DFT results

According to r²SCAN, the (001) surface of tetragonal Ti5Mn4Fe (space group P4/mmm) (Mn termination above Ti, Mn, Ti and Fe) has a workfunction of 3.64 eV.
According to r²SCAN, the (0001) surface of hexagonal NdPt2B (space group P6222) (B termination above NdPt2) has a workfunction of 4.21 eV.
According to r²SCAN, the (010) surface of Sc2RhB6 (space group Pbam) (ending in Sc over B) has a workfunction of 4.31 eV.
At the r²SCAN level, the (111) surface of cubic Nb3Ir (space group Pm-3n) (a half layer of Ir termination above 3 Nb) shows a workfunction of 3.81 eV.
According to r²SCAN, the (111) surface of cubic Mn5GaSe8 (space group F-43m) (Mn termination above Ga) has a workfunction of 4.08 eV.
According to r²SCAN, the (100) surface of A-site-ordered perovskite AgCu3V4O12 (AgCu3O4 termination above 4 O) has a workfunction of 4.41 eV.
According to r²SCAN, the (111) surface of orthorhombic TaH (space group Cccm) (H termination above 2 Ta) has a workfunction of 4.10 eV.
According to r²SCAN, the (101) surface of tetragonal NiPt4 (space group I4/m) (Pt termination above Pt and Pt) has a workfunction of 5.48 eV.
At the r²SCAN level, the (112) surface of Mo2CoB2 (space group Immm) (ending in B over Mo) shows a workfunction of 4.88 eV.
At the r²SCAN level, the (0001) surface of Y3Mg3Ir2Pd (space group P-62m) (ending in Y3Pd over Mg3Ir2) shows a workfunction of 3.25 eV.
At the r²SCAN level, the (010) surface of CoNi7Si8 (space group P-1) (ending in Si over Ni, Si, Ni, Ni, Si and Co) shows a workfunction of 4.51 eV.
According to r²SCAN, the (111) surface of cubic ScRuPdGa (space group F-43m) (Sc termination above Ru) has a workfunction of 2.66 eV.
According to r²SCAN, the (001) surface of NaSr2OsO6 (space group P21/c) (ending in O over 2 Sr) has a workfunction of 3.71 eV.
At the r²SCAN level, the (100) surface of BaCrS2 (space group P4/nmm) (ending in BaCrS2 over BaCrS2) shows a workfunction of 3.39 eV.
According to r²SCAN, the (100) surface of L12 FePd3 (space group Pm-3m) (ending in FePd over 2 Pd) has a workfunction of 4.69 eV.
At the r²SCAN level, the (10-11) surface of Laves phase U2Fe3Ge (space group P63/mmc) (ending in half a plane of Ge over UFe) shows a workfunction of 3.01 eV.
According to r²SCAN, the (101) surface of Cu3PO4 (space group I-42m) (ending in Cu over O) has a workfunction of 5.05 eV.
According to r²SCAN, the (110) surface of monoclinic Ca2Pd2Ga (space group C2/c) (Ca termination above Pd) has a workfunction of 2.53 eV.
According to r²SCAN, the (0001) surface of rhombohedral Ti3Ru4Zn (space group R-3m) (Zn termination above Ru) has a workfunction of 4.45 eV.
At the r²SCAN level, the (10-1) surface of Magnéli phase V5O9 (O termination above O, O, O, 2 V and O) shows a workfunction of 5.58 eV.
At the r²SCAN level, the (01-12) surface of rhombohedral Cu (space group R-3m) (a half layer of Cu termination above Cu and Cu) shows a workfunction of 4.60 eV. As measured, Cu (Fm-3m) has a work function of 4.8 eV (photoelectric).
According to r²SCAN, the (010) surface of orthorhombic Fe5Ga3 (space group Cmmm) (Ga termination above 2 Fe) has a workfunction of 4.47 eV.
According to r²SCAN, the (100) surface of tetragonal Y3Au2 (space group P4/mbm) (a half layer of Y termination above Au) has a workfunction of 3.23 eV.
According to r²SCAN+rVV10, the (001) surface of orthorhombic LaSb2 (space group Cmce) (Sb termination above La) has a workfunction of 4.69 eV.
According to r²SCAN, the (01-12) surface of Sc4Ru3Al (space group R-3m) (ending in RuAl over 2 Sc) has a workfunction of 3.99 eV.
According to r²SCAN, the (111) surface of cubic Co21Ga2B6 (space group Fm-3m) (Co termination above Ga) has a workfunction of 4.78 eV.
According to r²SCAN, the (100) surface of Nb6Co16Si7 G phase (a half layer of Si termination above Nb) has a workfunction of 4.65 eV.
According to r²SCAN, the (0001) surface of NiAs-type PtSb (Sb termination above Pt) has a workfunction of 4.65 eV.
According to r²SCAN, the (100) surface of Heusler Co2TiGe (TiGe termination above 2 Co) has a workfunction of 3.61 eV.
At the r²SCAN level, the (103) surface of tetragonal CaFe2Si2 (space group I4/mmm) (Fe termination above Si) shows a workfunction of 3.77 eV.
According to r²SCAN, the (110) surface of tetragonal Fe3B2 (space group P4/mbm) (a half layer of B termination above Fe) has a workfunction of 4.67 eV.
At the r²SCAN level, the (001) surface of monoclinic Pt3Ge (space group C2/m) (a half layer of Pt termination above Ge) shows a workfunction of 4.89 eV.